{"formula": "C15H20O4S", "sg": "P-1", "xc": "r²SCAN+rVV10", "mean Bader charge (C) [e]": 0.03, "mean Bader charge (H) [e]": 0.10, "mean Bader charge (O) [e]": -1.28, "mean Bader charge (S) [e]": 2.56}
{"formula": "CaMgMnCl₆", "sg": "#102", "xc": "r²SCAN+U", "mean Bader charge (Ca) [e]": 1.61, "mean Bader charge (Mg) [e]": 1.75, "mean Bader charge (Mn) [e]": 1.48, "mean Bader charge (Cl) [e]": -0.81}
{"formula": "Cs₃Rb₂KF₆", "sg": "#12", "xc": "DFT (r2SCAN)", "mean Bader charge (Cs) [e]": 0.89, "mean Bader charge (Rb) [e]": 0.88, "mean Bader charge (K) [e]": 0.88, "mean Bader charge (F) [e]": -0.89}
{"formula": "C₁₄H₂₂I₂N₂O₄PtS₂", "sg": "#2", "xc": "r²SCAN+rVV10", "mean Bader charge (I) [e]": -0.33}
{"formula": "NdPdZn", "sg": "P-62m", "xc": "DFT (r2SCAN)", "mean Bader charge (Nd) [e]": 1.46, "mean Bader charge (Pd) [e]": -1.27, "mean Bader charge (Zn) [e]": -0.18}
{"formula": "RbAlThSe₄", "sg": "#11", "xc": "r²SCAN+rVV10", "mean Bader charge (Rb) [e]": 0.83, "mean Bader charge (Al) [e]": 2.23, "mean Bader charge (Th) [e]": 2.27, "mean Bader charge (Se) [e]": -1.33}
{"formula": "HfZrTiPd4As4", "sg": "Pm", "xc": "DFT (r2SCAN)", "mean Bader charge (Hf) [e]": 1.79, "mean Bader charge (Zr) [e]": 1.66, "mean Bader charge (Ti) [e]": 1.45, "mean Bader charge (Pd) [e]": -0.46, "mean Bader charge (As) [e]": -0.77}
{"formula": "Nb₅Mo₄Ni", "sg": "#123", "xc": "DFT (r2SCAN)", "mean Bader charge (Nb) [e]": 0.65, "mean Bader charge (Mo) [e]": -0.58, "mean Bader charge (Ni) [e]": -0.94}